Calculated properties

r2SCAN+rVV10 run on TiCl4 adsorbate on a bare m-WO3(001) slab, adsorbed as the whole molecule, 0.92 per square nanometre finished: q_ads (Bader, net) = 0.04 e, vacuum level shift ΔE_vac due to adsorption = 0.24 eV
harmonic transition-state theory on r2SCAN+rVV10//rev-vdW-DF2 run on dissociation of adsorbed BH3 into adsorbed BH2 and H on W(110) (remark: the same calculation in rev-vdW-DF2 missed its lab check on barriers) finished: log10(k_f/s⁻¹) at 200 °C = 10.6, log10(k_f/s⁻¹) at 300 °C = 11.2, log10(k_f/s⁻¹) at 400 °C = 11.6, log10(k_rev/s⁻¹) at 300 °C, per site at unit coverages = 6.6, log₁₀ of the surface reaction probability per collision from the gas phase at 300 °C = 0.0
DFT-r2SCAN run on wz-AlN:Sr,Zr with 25% Sr and 25% Zr as percentages of all cation sites, 0 GPa, Al24Sr12Zr12N48 quasirandom supercell, single configuration, one polar domain (remark: not checked against measurements) finished: stress-form piezoelectric constant (e33) = 1.88 C/m², stress-form piezoelectric constant (e31) = -0.41 C/m², stress-form piezoelectric constant (e15) = -0.33 C/m², e31,f piezoelectric coefficient of a substrate-clamped film = -1.69 C/m²
HSE06 on r2SCAN geometries run on amorphous mixed oxide of indium, gallium and zinc in the atomic proportions 3:1:1, O atom (bonded to 2 In and 2 Zn; 3.43 Å from the defect) at an O vacancy (charge +2; the missing O was bonded to 2 In, 1 Ga and 1 Zn; nearest metals Zn at 2.1 Å, In at 2.4 Å, Ga at 2.5 Å, In at 2.7 Å and Zn at 3.3 Å) (remark: such values missed their lab check; a learned potential made the glass; includes a lasting rearrangement of the glass) finished: ¹⁷O C_Q = 2.49 MHz
r2SCAN-D4//ωB97X-D3(BJ) run on gas-phase dissociative electron attachment e⁻ + Zr(OEt)2 → Zr(OEt) + OEt⁻ (remark: not checked against measurements; a ground state's spin is unsure) finished: thermochemical threshold at 0 K = 3.35 eV
DFT-PBEsol run on wz-Ga0.75Sc0.25N with a cation-site Y concentration of 4.17%, 0 GPa, Ga34Sc12Y2N48 quasirandom supercell, single configuration, one polar domain (remark: not checked against measurements) finished: elastic modulus C11 = 273 GPa, elastic modulus C12 = 135 GPa, elastic modulus C13 = 116 GPa, elastic modulus C33 = 232 GPa, elastic modulus C44 = 72 GPa
ωB97M-V//r2SCAN+rVV10 run on SiCl4 adsorbed on α-quartz SiO2(10-10) with 7.6 vicinal silanols per nm², adsorbed as the whole molecule, 0.76 per square nanometre (remark: the same calculation in r2SCAN+rVV10 missed its lab check) finished: electronic adsorption energy ΔE_ads, exothermic negative = -0.40 eV
DFT-r2SCAN run on cubic copper in Fm-3m, cubic, freestanding 3.1 nm thick membrane with (111) surface orientation, made, 15-atomic-layer slab, ordered F adsorption on the top side at a coverage of 9 × 10¹⁴ atoms/cm², conduction along [1-21] at 300 K (remark: not checked against measurements) finished: ballistic conductance per width G/W at -0.2 eV relative to the Fermi level = 38.6 G₀/nm, ballistic conductance per width G/W at -0.1 eV relative to the Fermi level = 39.5 G₀/nm, ballistic conductance per width G/W at +0.1 eV relative to the Fermi level = 38.4 G₀/nm, ballistic conductance per width G/W at +0.2 eV relative to the Fermi level = 38.6 G₀/nm
PBEsol ΔSCF on HSE06 geometries run on amorphous HfO2 film on amorphous In2O3, In atom (bonded to 4 O at 2.07 to 2.42 Å and 1 N at 2.10 Å; bonded to the added N; 2.3 Å into the amorphous In2O3 from the interface) at an O vacancy with added NH (charge 0; 1.0 Å into the amorphous In2O3 from the interface) in a stack (remark: atoms' shifts narrowly missed their lab check; one small model of the interface) finished: In 3d chemical shift from the average binding energy in the bulk-like region of the amorphous In2O3 in the absence of the defect = -0.28 eV, In 3d binding energy shift due to initial-state effects, relative to the line averaged over the interior of the amorphous In2O3 before the defect is introduced = -0.26 eV, ΔBE(In 3d), final-state component, w.r.t. avg. BE inside defect-free a-In2O3 = -0.02 eV
r2SCAN+rVV10 run on bare C54-TiSi2(001), O atom (in OH; bonded to H, and to Ti of the surface; accepting an H bond from O) of reacted H2O2 (split into OH (on Ti) and OH (on Si and Ti)), coverage 0.64 per nm² (remark: the thin slab distorts; the surface is metastable, as it has a lower form; other products may be lower) finished: bond length d(O-H) = 0.96 Å, O–Ti bond length to the surface = 1.89 Å, accepted H-bond length (H···acceptor, O donor) = 1.78 Å, vertical position with respect to the top non-H surface atom prior to adsorption = 1.8 Å
HSE06 on r2SCAN geometries run on amorphous mixed oxide of indium, gallium and zinc in the atomic proportions 1:1:4, O atom (neighbours Zn at 1.89 Å (which has 3 O), Zn at 1.95 Å (4 O), Zn at 1.99 Å (4 O), Zn at 2.19 Å (4 O); 2.89 Å from the defect) at an O vacancy holding one H (charge 0; as H on metal; the missing O was bonded to 4 Zn; nearest metals Zn at 1.5 Å, Zn at 2.3 Å, Zn at 2.9 Å, Zn at 3.1 Å and Zn at 3.2 Å) (remark: a learned potential made the glass; it may ionize in a larger cell; this form is never the stable one in HSE06) finished: s-orbital spin population in the atom's PAW sphere = 0.006 electrons, p-orbital spin population in the atom's PAW sphere = 0.036 electrons
ωB97M-V//ωB97X-D3(BJ) run on gas-phase dissociation Rh(acac)(C2H4)⁻ → Rh(C2H4)⁻ + acac, acac: acetylacetonato (remark: not checked against measurements; spin-contaminated) finished: ΔE_diss(0 K) = 4.12 eV